Computed values

rutile TiO2 with 1 Al for Ti and 1 Ta for Ti in 8 formula units, lowest arrangement found, (110) film clamped to the lattice of RuO2, space group Cm, the ideal rutile cell's axes a ≤ b / r2SCAN+rVV10 (remark: not checked against measurements; for one orientation of the dopants; from finite fields, so perhaps 2-3% low) / electronic dielectric constant along a: 5.72 / optical dielectric constant along the b axis: 5.72 / ε^∞_cc: 6.49
In-Zn-O in the amorphous phase (In:Zn at. ratio 1:1), Zn atom (bonded to 4 O; 3.96 Å from the defect) at an O vacancy (charge 0; the missing O was bonded to 2 In and 1 Zn; nearest metals In at 1.7 Å, Zn at 2.0 Å, In at 2.2 Å, In at 3.1 Å and Zn at 3.8 Å) / DFT (r2SCAN) (remark: not checked against measurements; a learned potential made the glass; with the core hole its sign may differ) / initial-state Zn 1s core-level binding energy shift relative to the Zn average in the defect-free film: -0.28 eV / initial-state Zn 1s core-level binding energy shift relative to the same atom in the defect-free structure: -0.03 eV